{"compound": "TiI4 + HCl → TiClI3 + HI (gas-phase protonolysis)", "method": "r2SCAN-D4//ωB97X-D3(BJ)", "remark": "the same calculation in ωB97M-V missed its lab check on transition metals' reaction enthalpies", "H(products) − H(reactants) at 298 K [kJ mol⁻¹]": -11.4}
{"compound": "silicon", "system": "F_{i}-Se_{Si} complex, charge +1, atom: Se with 6 Si at 2.40 to 3.04 Å and 1 F at 2.49 Å, part of the defect", "method": "r2SCAN ΔSCF", "remark": "such values missed their lab check, which had only other elements; one k-point can split like atoms by about 0.3 eV; less sure, as charge may have moved towards the hole", "Se 3d XPS chemical shift vs. Se on the Si site (q = 0) [eV]": 0.08, "final-state screening term in ΔEB(Se 3d) relative to Se_Si(q = 0) [eV]": 0.16}
{"compound": "the gas-phase ligand exchange TaF5 + SiH2Cl2 → TaClF4 + SiH2ClF", "method": "PBE0-D3(BJ)//ωB97X-D3(BJ)", "remark": "not checked against measurements", "H(products) − H(reactants) at 298 K [kJ mol⁻¹]": -11.5}
{"compound": "amorphous multicomponent oxide with In, Ga and Zn cations in a mole ratio of 1:1:4", "system": "In atom (bonded to 6 O; 3.75 Å from the defect) at an O vacancy (charge +2; the missing O was bonded to 1 In and 3 Zn; nearest metals Zn at 1.9 Å, Zn at 2.1 Å, In at 2.2 Å, Zn at 2.5 Å and Zn at 3.6 Å)", "method": "r2SCAN meta-GGA", "remark": "such values missed their lab check, which had only other elements; a learned potential made the glass", "¹¹⁵In C_Q [MHz]": -112, "quadrupole asymmetry parameter η": 0.79}
{"compound": "quartz (silicon dioxide)", "space_group": "P3_221", "system": "Sn_{Si}-C_{Si} complex, charge +1, spin 1/2, about C1 symmetry, nucleus: Sn with 4 O at 1.88 to 1.99 Å, part of the defect, 3.41 Å from the atom with the most spin", "method": "r2SCAN on HSE06 geometries", "remark": "the isotropic part lacks core polarization", "Fermi contact term of the ¹¹⁹Sn hyperfine interaction [MHz]": -2.41, "anisotropic ¹¹⁹Sn hyperfine coupling constant b (A∥ = a + 2b) [MHz]": -0.66}
{"compound": "β-Si3N4(0001) bearing 6.0 NH2 groups and 6.0 NH groups per nm²", "system": "reaction N-WCl4* + NH3 → N-WCl3(NH2)* + HCl (co-reactant's ligand exchange; following N-H* + WCl5 → N-WCl4* + HCl; the grafted W is bonded to one N of the surface; one surface proton has also moved), surface cell area 1.50 nm²", "method": "HSE06-D3(BJ)//r2SCAN+rVV10", "remark": "r2SCAN+rVV10 missed its lab check on barriers", "ΔE‡ (from the adsorbed state) [eV]": 1.15, "transition-state energy relative to the separated reactants [eV]": 0.23, "Eb,rev from an intermediate state [eV]": 0.64, "maximum uphill energy along the full pathway through desorption, from any state to any later one [eV]": 1.68}
{"compound": "H2O(ads) on hex. MoSi2(10-11) (Si-term.)", "method": "r2SCAN+rVV10//rev-vdW-DF2", "remark": "the same calculation in rev-vdW-DF2 missed its lab check on binding energies", "ΔG_ads (harmonic approximation, 200 °C, 10 Pa) [eV]": 0.60, "ΔG_ads (harmonic approximation, 300 °C, 10 Pa) [eV]": 0.82, "ΔG_ads (harmonic approximation, 400 °C, 10 Pa) [eV]": 1.04}
{"compound": "O adatom on GaN(0001) with 3/4 of the top-layer Ga atoms capped by NH2 and 1/4 by NH3", "system": "surface coverage 0.95 /nm²", "method": "r2SCAN+rVV10", "remark": "the slab has an unscreened polarization field", "net QTAIM charge of the adsorbate [e]": -0.77, "adsorption-induced change in vacuum level, ΔE_vac [eV]": 0.49, "unsigned net spin moment of the adsorbate by Hirshfeld population analysis [Bohr magnetons]": 0.00}
{"compound": "antipolar Pbca phase of Hf0.5Zr0.5O2 with Sc substituted on 6.25% of the cation sites and 1.56% of the O sites vacant for charge compensation", "system": "in-plane cell vectors of the polar phase's (001) plane scaled by +3% biaxial strain, own orientation of lowest energy, one special quasi-random Hf15Zr15Sc2O63 cell", "method": "r2SCAN+rVV10", "V/N_cation [Å3]": 34.30, "in-plane film stress, averaged over the two in-plane directions (tensile > 0) [GPa]": 10.5}
{"compound": "gas-phase reaction As(OtBu)3 → As(OH)(OtBu)2 + Me2C=CH2", "method": "PBE0-D3(BJ)", "remark": "not checked against measurements", "molar enthalpy of reaction, Δ_rH_m, at 298 K [kJ mol⁻¹]": 59.4, "entropy of reaction at 298 K and 1 bar [J/(mol K)]": 198}
{"compound": "O2 adsorbate on Al-terminated γ-TiAl (110)", "method": "detailed balance with unit sticking on optB88-vdW//rev-vdW-DF2", "remark": "the same calculation in rev-vdW-DF2 missed its lab check on binding energies; a stray imaginary mode, so a lower structure may lie near; some starts fell apart, so it may be short-lived", "log10 of the rate constant for desorption in s⁻¹ at 200 °C": -7.0, "log10 of the rate constant for desorption in s⁻¹ at 300 °C": -3.1, "log10 of the rate constant for desorption in s⁻¹ at 400 °C": -0.4}
{"compound": "single hafnium atom adsorbed on the Al/Hf-terminated (001) face of HfAl in the CrB structure", "system": "unreconstructed surface", "method": "DFT (PBEsol)", "remark": "not checked against measurements; its lowest form is Hf on Al's site plus Al adatom; this ideal face wouldn't be stable in equilibrium", "effective formation energy E_f,eff at T = 300 °C, referenced to the stoichiometric bulk [eV]": 0.09}
{"compound": "4H-silicon carbide", "space_group": "P6_3mc", "system": "Mn_{Si}, 4H polytype, charge -1, spin 2, on the quasi-cubic site of Si, about Cs symmetry, nucleus: C with 3 Si at 1.85 to 1.87 Å and 1 Mn at 2.01 Å, 2.01 Å from the atom with the most spin", "method": "r2SCAN on HSE06 geometries", "remark": "in a test radical the isotropic part was over 25% off the all-electron value", "isotropic ¹³C hyperfine coupling constant [MHz]": -14.2, "¹³C anisotropic hyperfine parameter b (A∥ = a + 2b) [MHz]": -2.24}
{"compound": "the gas-phase dissociation (CF3CO)2O → CF3C(O)OCO + CF3", "system": "parent molecule: trifluoroacetic anhydride", "method": "PBE0-D3(BJ)//ωB97X-D3(BJ)", "remark": "not checked against measurements", "bond dissociation energy (BDE) at 0 K [eV]": 3.61}
{"compound": "gaseous Sc(OMe)", "system": "name: methoxoscandium", "method": "binary-encounter-Bethe (BEB) theory on Hartree-Fock orbitals with an ωB97M-V threshold", "remark": "not checked against measurements; its ionization threshold is unsure; Hartree-Fock's electronic state may differ from DFT's", "Maxwellian electron-impact ionization rate coefficient at Te = 2 eV [m³/s]": 2.8e-15, "Maxwellian electron-impact ionization rate coefficient at Te = 3 eV [m³/s]": 1e-14, "Maxwellian electron-impact ionization rate coefficient at Te = 5 eV [m³/s]": 3.4e-14, "Maxwellian electron-impact ionization rate coefficient at Te = 10 eV [m³/s]": 1e-13}
{"compound": "amorphous TiO2 with 4.1 OH/nm²", "system": "reaction O-H* + HfCl4 → O-HfCl3* + HCl at a full inhibitor layer of acetylacetone (enol) (bound by Hacac + OH* → C5H7O2* + H2O; 2.0 per nm²), at a gas pressure of 10 Pa, in a 1.46 nm² simulation cell", "method": "transition-state theory on ωB97M-V//r2SCAN+rVV10", "remark": "not checked against measurements; one patch of a glass that a learned potential made; with estimated vibrations", "Arrhenius activation energy of the reaction from the adsorbed state at 250 °C [eV]": 0.86, "log k (base 10, k in s⁻¹) for the surface reaction from the adsorbed state at 250 °C": 4.8, "log10 kr (reverse reaction, kr in s⁻¹) at 250 °C": 8.5, "Arrhenius activation energy for desorption of the gaseous product at 250 °C [eV]": 0.38, "log10 of the desorption rate constant of the gaseous product in s⁻¹ at 250 °C": 12.1, "log10 of the reaction probability per surface collision at 250 °C": 0.0}
{"compound": "wurtzite-structure GaN with 33.3% of its cation sites occupied by Sb", "system": "zero pressure, one Ga32Sb16N48 SQS", "method": "r2SCAN meta-GGA", "remark": "not checked against measurements", "cell parameter a [Å]": 3.286, "unit-cell parameter c [Å]": 5.760}
{"compound": "the gas-phase dissociative electron attachment e⁻ + CrO3 → CrO2 + O⁻", "method": "PBE0-D3(BJ)//ωB97X-D3(BJ)", "remark": "not checked against measurements; the double hybrid and the other functionals disagree", "minimum energy thermochemically required for the reaction at 0 K [eV]": 2.59}
{"compound": "reaction Ru(cymene)(chd)* → Ru(cymene)* + chd* on Ru(10-15)", "system": "chd: 1,3-cyclohexadiene, cymene: p-cymene", "method": "optB88-vdW//rev-vdW-DF2", "remark": "this method puts whole depositions too far uphill", "reaction energy with each species adsorbed separately [eV]": -0.81}
{"compound": "zinc and vanadium co-doped AlN, rocksalt phase, at 33.3% and 16.7% of the cation sites, respectively", "system": "zero pressure, one Al24Zn16V8N48 SQS", "method": "HSE06 on r2SCAN+rVV10 geometries", "remark": "this method missed its lab check", "theoretical band-gap energy (counting any defect levels) [eV]": 1.33}
{"compound": "gaseous Ir(O2CH)2", "system": "name: bis(formato)iridium", "method": "r2SCAN-D4//ωB97X-D3(BJ)", "remark": "not checked against measurements", "IE_v [eV]": 8.56, "adiabatic ionization energy [eV]": 8.48, "EA_v [eV]": 1.34}
{"compound": "cleavage of the Ge–O bond by aqueous HF2⁻ in the GeCl3-OGeH3 cluster model of GeO2", "system": "3 additional explicit H₂O, etchant at 1 mol L⁻¹, associative reaction path", "method": "ωB97M-V/C-PCM//B3LYP-D4", "remark": "this method missed its lab check", "relative Gibbs energy of the pre-reactive complex (25 °C, separated reactants as zero) [kJ mol⁻¹]": 42.9, "Gibbs free energy of the first intermediate (adduct) relative to the separated reactants at 25 °C [kJ mol⁻¹]": -8.1, "relative Gibbs energy of TS2 (Ge-O formation and H transfer, 25 °C, separated reactants = 0) [kJ mol⁻¹]": 8.9, "relative Gibbs energy of the adduct INT2 (25 °C, separated reactants as zero) [kJ mol⁻¹]": -20.1, "G(TS3, 2 H transfers) − ΣG(isolated reactants) at 25 °C [kJ mol⁻¹]": -5.5, "ΔG(separated reactants → adduct IM3) at 25 °C [kJ mol⁻¹]": -17.3}
{"compound": "wurtzite AlN", "space_group": "P63mc", "system": "Hg on Al's site, charge -1, atom: Al with 4 N at 1.83 to 1.91 Å, 3.1 Å from the defect", "method": "HSE06 ΔSCF on r2SCAN geometries", "remark": "such values missed their lab check, which had only other elements", "Al 2p BE shift vs. pristine crystal [eV]": -0.66}
{"compound": "a free-standing (110) film of 8 cation layers cut from polar orthorhombic (Pca21) ZrO2", "system": "polar axis c, at +3% biaxial strain, bare", "method": "r2SCAN+rVV10", "remark": "not checked against measurements", "average net cation charge from Bader analysis in cation layer 1 from the surface, mean of both surfaces [e]": 2.59, "average net cation charge from Bader analysis in cation layer 2 from the surface, mean of both surfaces [e]": 2.67, "average net cation charge from Bader analysis in cation layer 3 from the surface, mean of both surfaces [e]": 2.68, "average net cation charge from Bader analysis in cation layer 4 from the surface, mean of both surfaces [e]": 2.68}